Calculated properties

cubic perovskite BaNbO₃ by r²SCAN => misfit strain for the best symmetry-preserving match to SrTiO₃(001) 4.7 %, minimum matching area on SrTiO₃(001) within 2% lattice mismatch 137 Å², misfit strain for the best simple symmetry-preserving match to SrTiO₃(001) 4.72 %, ε_misfit on SrTiO₃(001) (best simple lattice match) 4.7 %